Simulation summary

formula, symmetry, case, theory, remark, result
Zr2WRu3Si3, Amm2, -, OFR2, -, density of states within about 0.2 eV of the Fermi level 0.569 states/eV per atom
IrCu2Al4, Cmmm, -, r²SCAN, -, density of states within about 0.2 eV of the Fermi level 0.227 states/eV per atom; shear modulus (Hill average) 96.31 GPa; Young's modulus (Hill average) 237.9 GPa; Poisson's ratio (Hill average) 0.235; longitudinal speed of sound in a polycrystal 6.270 km/s; transverse speed of sound in a polycrystal 3.690 km/s
Ru3Ni2Al5, P2/m, ε_biax = +0.75% in the (001) plane, r²SCAN, -, "density of states within about 0.2 eV of the Fermi level 0.220 states/eV per atom; energy relative to the unstrained cell 1.542 meV/atom; mean in-plane stress, positive in tension 2.766 GPa"
Rh2Ag, P-3m1, same cell size and shape as Rh2Pd, r²SCAN, -, density of states within about 0.2 eV of the Fermi level 1.062 states/eV per atom; mean Fermi velocity 4.009 10⁵ m/s
CrFeCo4Al2, R-3m, -, optB88-vdW, -, density of states within about 0.2 eV of the Fermi level 0.597 states/eV per atom; spin polarisation near the Fermi level 96.20 %; largest spin moment on one atom 2.662 μB
Sc5HfMn4, P4/mmm, -, HSE, -, density of states within about 0.2 eV of the Fermi level 0.718 states/eV per atom; spin polarisation near the Fermi level -15.25 %; largest spin moment on one atom 4.436 μB
Cu2Bi, P63/mmc, on the lattice of Cu2In, LDA (VWN), -, density of states within about 0.2 eV of the Fermi level 0.348 states/eV per atom
TiNi4Au, F-43m, at 10 GPa, LDA, -, density of states within about 0.2 eV of the Fermi level 0.622 states/eV per atom
La2AlSi, Amm2, ε_biax = -1.5% in the (010) plane, optB88-vdW, -, "density of states within about 0.2 eV of the Fermi level 0.754 states/eV per atom; energy relative to the unstrained cell 3.851 meV/atom; mean in-plane stress, positive in tension -1.561 GPa"
rock-salt TaC, Fm-3m, uniaxially strained by +0.8% along [110], r²SCAN, -, "density of states within about 0.2 eV of the Fermi level 0.297 states/eV per atom; mean Fermi velocity 10.09 10⁵ m/s; energy relative to the unstrained cell 1.182 meV/atom; uniaxial stress, positive in tension 4.294 GPa"
MnCoS2, P-4m2, -, LDA, -, density of states within about 0.2 eV of the Fermi level 0.675 states/eV per atom; mean Fermi velocity 2.224 10⁵ m/s
Ir2AgRu4, Imm2, under 4 GPa, vdW-DF3-opt2, -, density of states within about 0.2 eV of the Fermi level 0.983 states/eV per atom
VFe3, Pm-3n, -, GGA-PBEsol, doubtful, density of states within about 0.2 eV of the Fermi level 0.702 states/eV per atom; spin polarisation near the Fermi level 21.29 %; shear modulus (Hill average) 91.39 GPa; Young's modulus (Hill average) 239.0 GPa; elastic constant C11 433.2 GPa; elastic constant C12 93.72 GPa
SrIn, Cmcm, -, LDA, -, density of states within about 0.2 eV of the Fermi level 0.585 states/eV per atom; mean Fermi velocity 4.754 10⁵ m/s
Cu4Si, I4/m, uniaxially strained by +0.5% along [110], HSE12, -, density of states within about 0.2 eV of the Fermi level 0.162 states/eV per atom
RhNiCuAl2, P3m1, under 3 GPa, r²SCAN, -, density of states within about 0.2 eV of the Fermi level 0.456 states/eV per atom
alpha′-Ag3In, Pm-3m, uniaxially strained by +1.2% along [111], LDA, -, "density of states within about 0.2 eV of the Fermi level 0.302 states/eV per atom; mean Fermi velocity 12.28 10⁵ m/s; energy relative to the unstrained cell 1.103 meV/atom; uniaxial stress, positive in tension 1.694 GPa"
RhPt5Ru4, P4/mmm, -, r²SCAN, doubtful, density of states within about 0.2 eV of the Fermi level 1.358 states/eV per atom
ZnNi5, Cmmm, "+3% uniaxial strain along [100], other dimensions held", r²SCAN, -, density of states within about 0.2 eV of the Fermi level 0.981 states/eV per atom; spin polarisation near the Fermi level -61.86 %; largest spin moment on one atom 0.586 μB
Au4B, R-3m, -, HSE, -, density of states within about 0.2 eV of the Fermi level 0.261 states/eV per atom
tetragonal TiIr, -, uniaxially strained by -0.8% along [001], GGA-PBEsol, -, "density of states within about 0.2 eV of the Fermi level 0.975 states/eV per atom; mean Fermi velocity 4.285 10⁵ m/s; uniaxial stress, positive in tension -2.007 GPa"
HBr, Fm-3m, under 1.5 GPa, rev-vdW-DF2, -, density of states within about 0.2 eV of the Fermi level 0.433 states/eV per atom; mean Fermi velocity 3.952 10⁵ m/s
NiSe2, R-3m, on the lattice of NiS2, rVV10, -, density of states within about 0.2 eV of the Fermi level 0.613 states/eV per atom; mean Fermi velocity 4.365 10⁵ m/s
Nb5W4Co, P4/mmm, "+3% equibiaxial strain in (100), other strain components zero", HSE, not the ground state; doubtful, "density of states within about 0.2 eV of the Fermi level 0.530 states/eV per atom; energy relative to the unstrained cell 47.08 meV/atom; mean in-plane stress, positive in tension 14.20 GPa"
Nb5Fe4Au, P4/mmm, -, r²SCAN, -, density of states within about 0.2 eV of the Fermi level 0.862 states/eV per atom; spin polarisation near the Fermi level 32.52 %; largest spin moment on one atom 1.923 μB
PbZn4Te5, I4/mmm, -, GGA-PBEsol, -, density of states within about 0.2 eV of the Fermi level 0.391 states/eV per atom
La, I4/mmm, -, PBEsol+D3, -, density of states within about 0.2 eV of the Fermi level 1.759 states/eV per atom; mean Fermi velocity 4.453 10⁵ m/s
PuRu3B2, P6/mmm, -, PBEsol+SOC, -, "density of states within about 0.2 eV of the Fermi level 1.132 states/eV per atom; largest spin moment on one atom 4.248 μB; largest orbital moment on one atom, in size 2.613 μB"
CoNi4Al5, P3m1, ε_biax = -3.6% in the (0001) plane, HSE, -, density of states within about 0.2 eV of the Fermi level 0.312 states/eV per atom; spin polarisation near the Fermi level -21.28 %; largest spin moment on one atom 1.793 μB
SrMgPt4Sn2, R-3m, uniaxially strained by +1% along [0001], GGA-PBEsol, -, density of states within about 0.2 eV of the Fermi level 0.350 states/eV per atom
Mn3Fe2Ni2, Imm2, at 15 GPa, HSE, -, density of states within about 0.2 eV of the Fermi level 0.262 states/eV per atom; spin polarisation near the Fermi level -30.68 %; largest spin moment on one atom 3.607 μB
Hf2PdO, Cmcm, -, r²SCAN, -, density of states within about 0.2 eV of the Fermi level 0.298 states/eV per atom